DFT results

| Formula | Case | Method | Remark | Result |
|---|---|---|---|---|
| gas-phase reaction SbCl2(OEt) → SbCl2 + OEt | - | CCSD(T)//PBE0-D3(BJ) | not checked against measurements | BDE_298 312.2 kJ mol⁻¹ |
| the gas-phase reaction Mg(acac)2(CO) → Mg(acac)2 + CO | acac: acetylacetonato | r2SCAN-D4//PBE0-D3(BJ) | not checked against measurements; a ligand is only loosely held | BDE_298 8.4 kJ mol⁻¹ |
| gas-phase reaction BiH2(OEt) → BiH2 + OEt | - | ωB97M(2)//PBE0-D3(BJ) | not checked against measurements | BDE_298 236.4 kJ mol⁻¹ |
| gas-phase reaction Rh(EtCp)(CO)2 → Rh(CO)2 + EtCp | - | ωB97M-V//PBE0-D3(BJ) | not checked against measurements; unsure, as CCSD(T) disagrees | BDE_298 363.7 kJ mol⁻¹; Gibbs energy change on reaction at 298 K and 1 bar 302 kJ mol⁻¹; Gibbs energy change on reaction at 500 K and 1 bar 258 kJ mol⁻¹; Gibbs energy change on reaction at 700 K and 1 bar 215 kJ mol⁻¹ |